Simulation summary

PBE+U gives RbCd4VO7 (P63mc) a cell parameter a of 6.618 Å and a lattice constant c of 10.59 Å.

DFT-r2SCAN predicts that ilmenite-type MnNiO3 (R-3) has a largest on-site spin moment of 2.700 μB. As measured, it has an ordered moment of 2.2 μB (for Mn, neutron diffraction).

rigid-ion Morse (force field) gives ordered Sn0.25Ge0.25Si0.5O2 (Immm, No. 71) (at a pressure of 9 GPa) a V/N of 9 Å3/atom.

DFT-PBEsol gives ordered Hf0.5Ti0.5Si (P2_1/m, No. 11) (-1.6% [001] uniaxial strain) a DOS near E_F (about ±0.2 eV) of 0.265 states/eV per atom, an energy relative to the unstrained structure of 2.266 meV/atom and a σ (uniaxial, tension positive) of -2.919 GPa.

MACE-MPA-0 (machine-learned potential) predicts that PtNiSi2 (Pmc21) (-2% uniaxial strain along [010]) has an energy relative to the unstrained structure of 2.513 meV/atom and a σ (uniaxial, tension positive) of -2.942 GPa.

vdW-DF-C09 gives HfN (P63/mmc) a DOS near E_F (about ±0.2 eV) of 0.258 states/eV per atom.

WC gives Co3PtGe2Si2 (Pm, No. 6) (+1% [001] uniaxial strain) a DOS near E_F (about ±0.2 eV) of 0.383 states/eV per atom.

DFT-r2SCAN predicts that monoclinic ZrO2 (-0.75% [010] uniaxial strain) (remark: doubtful) has a hole effective mass (harmonic mean over directions) of 2.552 mₑ.

revTPSS gives CoRuSi4 (R-3m, No. 166) (at a pressure of 10 GPa) a DOS near E_F (about ±0.2 eV) of 0.294 states/eV per atom.

HSE06@PBE predicts that NaSbCl2I2 (P3m1, No. 156) (at a pressure of 3 GPa) has a calculated band gap of 2.1 eV.

PET-OMAD-S (machine-learned potential) predicts that Cd2RuLi (Fm-3m, No. 225) has a lowest zone-centre optic mode frequency (negative when imaginary) of 136.0 cm^-1.

PET-OMat-S+D3(BJ) (machine-learned potential) predicts that ordered WSe1.5Te0.5 (Pmc2_1, No. 26) has an E_f of -0.4 eV atom⁻¹.